DFT results

Crystal; Space group; Theory; Remark; Result
LiAlSiO4; I-4; GGA-PBEsol; doubtful; harmonic mean of the directional hole effective masses 5.427 m0
AgRbK2OI2; I4mm; r2SCAN+D3(BJ); doubtful; harmonic mean of the directional hole effective masses 2.683 m0
LiBaSb; P-6m2; rev-vdW-DF2; -; "harmonic mean of the directional hole effective masses 0.151 m0; Voigt–Reuss–Hill shear modulus 21.41 GPa; E_VRH 52.01 GPa; elastic constant C11 65.47 GPa; elastic constant C12 16.66 GPa"
Ge2Bi2S5; P-3m1; r²SCAN; -; harmonic mean of the directional hole effective masses 0.377 m0
RbMgAgTe2; I-4m2; TASK; doubtful; harmonic mean of the directional hole effective masses 0.909 m0
Ga7P4As3; R3m; EV93; -; harmonic mean of the directional hole effective masses 0.207 m0
SrMg5N2Sb2; I4/mmm; MGGAC; -; harmonic mean of the directional hole effective masses 0.231 m0
BNbO4; F-43m; r2SCAN+D3(BJ); doubtful; harmonic mean of the directional hole effective masses 2.096 m0
Ba2SeS2; C2/m; r²SCAN; -; "harmonic mean of the directional hole effective masses 0.917 m0; Voigt–Reuss–Hill shear modulus 17.21 GPa; E_VRH 45.41 GPa; frequency of the highest optical mode at Γ in the computed cell 243.7 cm^-1; Poisson's ratio (Voigt–Reuss–Hill average) 0.320; polycrystalline longitudinal sound velocity 3.827 km/s"
RbInS2; I4/mcm; optB88-vdW; -; harmonic mean of the directional hole effective masses 0.781 m0
Sr2Ca4TeSe4S; C2; rev-vdW-DF2; -; harmonic mean of the directional hole effective masses 0.426 m0
TlAuI2; C2/m; GGA-PBEsol; -; "harmonic mean of the directional hole effective masses 0.483 m0; Voigt–Reuss–Hill shear modulus 4.30 GPa; E_VRH 11.33 GPa; Poisson's ratio (Voigt–Reuss–Hill average) 0.318; polycrystalline longitudinal sound velocity 1.518 km/s"
BeAg2SnTe4; I-4; optB86b-vdW; -; harmonic mean of the directional hole effective masses 0.181 m0
Sr3SeTe2; P-3m1; GGA-PBEsol; -; "harmonic mean of the directional hole effective masses 0.365 m0; Voigt–Reuss–Hill shear modulus 23.89 GPa; E_VRH 59.40 GPa; elastic constant C11 68.11 GPa; elastic constant C12 19.90 GPa"
Li2Ga2Se3S; C2; HISS+SOC; -; "harmonic mean of the directional hole effective masses 0.487 m0; Voigt–Reuss–Hill shear modulus 22.23 GPa; E_VRH 57.15 GPa; frequency of the highest optical mode at Γ in the computed cell 369.8 cm^-1; energy relative to the composition-weighted average of LiGaS2 and LiGaSe2 in their I-42d forms 3.504 meV atom⁻¹; Poisson's ratio (Voigt–Reuss–Hill average) 0.285"
BaMg3Se4; Pm-3m; GGA-PBEsol; -; "harmonic mean of the directional hole effective masses 0.300 m0; Voigt–Reuss–Hill shear modulus 31.03 GPa; E_VRH 77.89 GPa; frequency of the highest optical mode at Γ in the computed cell 237.2 cm^-1; Poisson's ratio (Voigt–Reuss–Hill average) 0.255; polycrystalline longitudinal sound velocity 4.671 km/s"
Na2MgZrTe4; P2/m; r2SCAN+D3(BJ); -; harmonic mean of the directional hole effective masses 0.331 m0
Mg4HgS2Se3; R3m; GGA-PBEsol; -; harmonic mean of the directional hole effective masses 0.296 m0
Mg2HgZn5Te8; P3m1; PBEsol+D3(BJ); -; harmonic mean of the directional hole effective masses 0.265 m0
BaSrV2O7; C2; r2SCAN+D3(BJ); -; "harmonic mean of the directional hole effective masses 3.136 m0; frequency of the highest optical mode at Γ in the computed cell 918.3 cm^-1"
LaPtAsO6; P312; LDA; -; "harmonic mean of the directional hole effective masses 2.335 m0; Voigt–Reuss–Hill shear modulus 58.35 GPa; E_VRH 157.3 GPa; elastic constant C11 286.9 GPa; elastic constant C12 171.1 GPa"
Cs2LaAgI6; P-3m1; GGA-PBEsol; -; "harmonic mean of the directional hole effective masses 1.052 m0; elastic constant C11 22.03 GPa; elastic constant C12 9.02 GPa; elastic constant C13 6.22 GPa; elastic constant C33 24.51 GPa"
SnGe5Se5Te; P3m1; r²SCAN; -; harmonic mean of the directional hole effective masses 0.488 m0
BaTaNbO6; Cm; GGA-PBEsol; doubtful; harmonic mean of the directional hole effective masses 1.298 m0